* AgCNO (#11), Co-on-Ag substitution (Co_{Ag}), 1 in 8: DSH calculated widest gap near the Fermi level 3.581 eV, calculated gap between filled and empty levels 3.581 eV, net spin moment of the cell 2 μB, largest spin moment on one atom 2.126 μB